DFT results

Formula	System	Theory	Remark	Specific resistance of one spin channel alone (spin up) [fΩ m²]	Specific resistance of one spin channel alone (spin down) [fΩ m²]
Mn at the Σ7 (111) twist grain boundary in fcc Cu	occupying Cu lattice sites, 0.86 solutes per nm²	PBEsol + Landauer transport	the same calculation in r2SCAN missed its lab check on pure metals' clean boundaries; the solute changed the boundary's structure; the functionals differ widely on the added resistance; what a magnetic solute adds depends strongly on the functional; may not be converged	0.223	0.290
Mn at the Σ9 (114)[1-10] symmetric tilt grain boundary in bcc Mo	substituting for Mo, 2.37 solute atoms per nm²	PBEsol + Landauer transport	the same calculation in r2SCAN missed its lab check on pure metals' clean boundaries; what a magnetic solute adds depends strongly on the functional; the functionals differ on the solute's moment; may not be converged; its magnetic state is unsure	1.66	1.66